Ba3CeSn2O9 (P-3m1) by r²SCAN+SOC -> valence spin splitting 0.00 meV, valence spin splitting coefficient α 0.00 eV Å, conduction spin splitting 0.00 meV, conduction spin splitting coefficient α 0.00 eV Å
CsNa2AuO2 (Pnnm) by r²SCAN+SOC -> valence spin splitting 0.00 meV, valence spin splitting coefficient α 0.00 eV Å, conduction spin splitting 0.00 meV, conduction spin splitting coefficient α 0.00 eV Å
rhombohedral MgTe (magnesium telluride) (R3m) by r²SCAN+SOC -> valence spin splitting 0.00 meV, valence spin splitting coefficient α 0.07 eV Å, conduction spin splitting 0.00 meV
tetragonal Ag₂TeF₆ (P4₂/mnm) by r²SCAN+SOC -> valence spin splitting 0.00 meV, valence spin splitting coefficient α 0.00 eV Å, conduction spin splitting 0.00 meV, conduction spin splitting coefficient α 0.00 eV Å
trigonal Tl₂IrNaH₆ (P3̄m1) by r²SCAN+SOC -> valence spin splitting 0.00 meV, valence spin splitting coefficient α 0.00 eV Å, conduction spin splitting 0.00 meV, conduction spin splitting coefficient α 0.00 eV Å
monoclinic Rb₅SbO₅ (C2) by r²SCAN+SOC -> valence spin splitting 1 meV, conduction spin splitting 0.00 meV
triclinic C₂₁H₁₃N₃O₂ (P1̄) by r²SCAN+SOC -> valence spin splitting 0.00 meV, valence spin splitting coefficient α 0.00 eV Å, conduction spin splitting 0.00 meV, conduction spin splitting coefficient α 0.00 eV Å
monoclinic Pb₂TlNaCl₈ (P2/m) by r²SCAN+SOC -> valence spin splitting 0.00 meV, valence spin splitting coefficient α 0.00 eV Å, conduction spin splitting 0.00 meV, conduction spin splitting coefficient α 0.00 eV Å
monoclinic InY₂Rb₃S₆ (C2/m) by r²SCAN+SOC -> valence spin splitting 0.00 meV, valence spin splitting coefficient α 0.00 eV Å, conduction spin splitting 0.00 meV, conduction spin splitting coefficient α 0.00 eV Å
CsZnBe3F9 (P-6c2) by r²SCAN+SOC -> valence spin splitting 3 meV, conduction spin splitting 0.00 meV
C16H12Cd3N2O16 (P-1) by r²SCAN+SOC -> valence spin splitting 0.00 meV, valence spin splitting coefficient α 0.00 eV Å, conduction spin splitting 0.00 meV, conduction spin splitting coefficient α 0.00 eV Å
monoclinic WTlCsS₄ (P2₁/m) by r²SCAN+SOC -> valence spin splitting 0.00 meV, valence spin splitting coefficient α 0.00 eV Å, conduction spin splitting 0.00 meV, conduction spin splitting coefficient α 0.00 eV Å
trigonal PbTlRbBr₆ (P312) by r²SCAN+SOC -> valence spin splitting 32 meV, conduction spin splitting 0.00 meV
monoclinic C₁₇H₁₉NO₃ (P2₁) by r²SCAN+SOC -> valence spin splitting 0.00 meV, conduction spin splitting 0.00 meV
cubic LiCs₂AsI₆ (Fm3̄m) by r²SCAN+SOC -> valence spin splitting 0.00 meV, valence spin splitting coefficient α 0.00 eV Å, conduction spin splitting 0.00 meV, conduction spin splitting coefficient α 0.00 eV Å
Cs2MnGaH6 (P-3m1) by r²SCAN+SOC -> valence spin splitting 0.00 meV, valence spin splitting coefficient α 0.00 eV Å, conduction spin splitting 0.00 meV, conduction spin splitting coefficient α 0.00 eV Å